Computed values

DFT (r2SCAN) gives an O atom (bonded to 2 In and 2 Ga; 2.48 Å from the defect) at an O vacancy holding one H (charge -1; as H on metal; the missing O was bonded to 1 In, 1 Ga and 1 Zn; nearest metals In at 1.8 Å, Zn at 1.9 Å, Ga at 2.1 Å, In at 2.7 Å and In at 3.5 Å) in InGaZnO₄ with an amorphous structure (remark: not checked against measurements; a learned potential made the glass; it may ionize in a larger cell; metals trap two of the electrons, and in HSE06 such forms are almost never as stable as charge +1; without the cell's charged background, about 0.2 eV higher per unit of positive charge; with the core hole its sign may differ) an initial-state O 1s core-level binding energy shift relative to the O average in the defect-free film of 0.29 eV and an initial-state O 1s core-level shift (CLS) from the same atom's binding energy in the pristine structure of 0.15 eV.
r2SCAN ΔSCF on r2SCAN+rVV10 geometries gives an O atom (in Cl2HHfO; bonded to H and Hf; accepting an H bond from O) of the adsorbed product of the step O-HfCl3* + H2O → O-HfCl2(OH)* + HCl (earlier: HfCl4 binds at O-H and loses Cl as HCl) on α-cristobalite SiO2(101) with 4.9 single silanols per nm² (coverage 0.61 per nm²) (remark: its lab check passed, but had no case like this; the product may have lower forms) an O 1s core-electron binding energy (CEBE) from the adsorbate-free substrate's vacuum level on a scale anchored to one measured line of 538.05 eV, an O 1s binding energy shift relative to the substrate peak of 0.08 eV, an initial-state contribution to the O 1s core-level shift relative to the substrate peak of 0.14 eV and a final-state term of ΔEB(O 1s) relative to the substrate peak of -0.06 eV.